RbBaBiF6 (space group Cc, monoclinic)
functional: r2SCAN+U
V/N: 18.7 Å3/atom

MoAs2Te2 (space group P3)
functional: optB86b-vdW
V/N: 27.0 Å3/atom